DFT results

PBEsol on HSE06 geometries gives C substituting for O in alpha-alumina (R$\bar{3}$c, #167) (charge -1, spin 1/2, about C2 symmetry, nucleus: Al with 5 O at 1.87 to 2.10 Å and 1 C at 1.96 Å, 1.96 Å from the atom with the most spin, mean of 2 alike) an aluminum-27 nuclear quadrupole coupling eQV_zz/h of -11.4 MHz and a net unpaired spin inside the atomic Voronoi polyhedron of 0.030 electrons.
PBE0-D3(BJ) predicts that gaseous ReF6 (remark: spin-orbit coupling is treated only roughly) has a d(Re-F), centre to ligand of 1.828 angstrom, an IAO partial charge of the central Re atom of 2.47 e and a Bader charge of the central Re atom of 3.33 e.
DFT (r2SCAN) gives Si substituting for Cu at the (101)[010] symmetric tilt grain boundary in θ-CuAl2 (1.08 solute atoms per nm²) (remark: not checked against measurements; a lower structure of the clean boundary exists; the solute's site lies off the boundary plane) a segregation energy at the most favourable site relative to the corresponding bulk CuAl$_2$ site, negative if bound of 0.08 eV.
hybrid DFT (HSE06) predicts that Sn substituting for B in c-boron arsenide (in the q = +1 charge state) (remark: from a small supercell, whose images affect the defect strongly) has a Sn–As distance to the 4 nearest As neighbors of 2.41 angstrom and a force constant k of the Sn–As stretch (4 nearest As atoms) of 14.5 eV/Å².
PBE0-D3(BJ)//ωB97X-D3(BJ) predicts that the gas-phase dissociative electron attachment e⁻ + InBr3(thf) → InBr2(thf)⁻ + Br (thf: tetrahydrofuran) (remark: not checked against measurements) has an E$_{th}$ (thermochemical, 0 K) of 0.58 eV.
harmonic transition-state theory on rev-vdW-DF2 predicts that H$_2$O* dissociation to OH* + H* at the (111) surface of platinum (remark: this method missed its lab check on barriers) has a log10 of the forward rate constant in s⁻¹ at 200 °C of 3.5, a log10 of the forward rate constant in s⁻¹ at 300 °C of 4.9, a log10 of the forward rate constant in s⁻¹ at 400 °C of 5.8, a log10 of the backward rate constant in site⁻¹ s⁻¹ at 300 °C and unit coverages of 10.5 and a base-10 logarithm of the reactive sticking coefficient at 300 °C of -6.6.
PBEsol on rescaled r2SCAN geometries (VASP) gives Y on In's site at the intrinsic stacking fault on (111) in InSb (F-43m) (charge 0, relative to its site in the bulk) (remark: not checked against measurements) an E$_{seg}$ (hexagonal stacking, 0.5 Å from the fault midplane toward the cation face) of -0.118 eV and a site energy E$_{site}$ in hexagonal (ABA) stacking at a distance of 3.3 Å from the central plane of the fault in the anion-face direction of -0.075 eV.
r2SCAN on r2SCAN+rVV10 geometries gives an isolated slab with 8 metal-atom layers built from bulk P42/nmc Hf$_{0.5}$Zr$_{0.5}$O$_2$ in the (112) orientation (indexed with a = 3.6 Å, b = 3.6 Å, c = 5.2 Å, alternating Hf/Zr planes, +1.5% in-plane biaxial strain, unpassivated) (remark: not checked against measurements; it may have no barrier to the lower form; only metastable) a γ$_{surf}$ (mean of both faces, relative to the equally strained crystal) of 1.7 J/m2, an energy with respect to strain-free monoclinic bulk (P21/c) of 633.1 meV per cation and a magnitude of the vacuum potential step across the slab of 0.00 eV.
ωB97M-V//ωB97X-D3(BJ) predicts that the gas-phase dissociation SeMe(SiH3)⁺ → Se(SiH3)⁺ + CH3 (remark: not checked against measurements) has a ΔE$_{diss}$(0 K) of 3.21 eV.
DFT (r2SCAN) gives nickel at the coincidence-lattice interface of rhodium (111) with the aluminum-terminated (0001) face of α-phase Al$_2$O$_3$ (solute occupying the most open Rh site, one per 0.75 nm², surface cells matched 3:1, rotated by 30°, Al$_2$O$_3$ strained -2.2% and -2.2%) (remark: not checked against measurements; an idealized interface, with no sites tried inside the Al2O3; the cell's two interfaces act on each other across the thin layer; the host has moments that may be an artifact) a segregation energy relative to a substitutional site in bulk Rh (negative = favorable segregation) of -0.07 eV.
DFT (r2SCAN) gives a Ga atom (neighbours O at 1.83, 1.93, 1.93, 2.00 and 2.09 Å; nearest metal In at 3.06 Å; 4.19 Å from the defect) at interstitial H (charge 0; as H on metal; nearest metals Zn at 1.7 Å, Ga at 1.9 Å, In at 2.9 Å, Ga at 3.1 Å and In at 3.1 Å) in amorphous In-Ga-Zn-O (In:Ga:Zn = 2:2:1) (remark: a learned potential made the glass; the structure isn't a minimum in HSE06; this method's Ga and In couplings were 30 to 70% too small in two measured radicals; the isotropic part lacks core polarization; this form is never the stable one in HSE06) a ⁶⁹Ga isotropic hyperfine coupling constant of -32.4 MHz, a smallest-magnitude principal component of the ⁶⁹Ga HFC tensor of -30.7 MHz, a ⁶⁹Ga hyperfine coupling A$_{yy}$ (intermediate-magnitude principal value) of -33.1 MHz and a ⁶⁹Ga hyperfine tensor eigenvalue of greatest magnitude of -33.5 MHz.
hybrid DFT (HSE06) gives Ga substituting for Sn in rutile tin dioxide (P4$_2$/mnm, #136) (most favourable atomic arrangement for each defect charge) (remark: not checked against measurements) a relaxation volume of the defect with charge +1, electron chemical potential at the VBM of -1.6 Å3 and a trace of the relaxation volume tensor for q = +1, E$_F$ at the CBM of 7.2 Å3.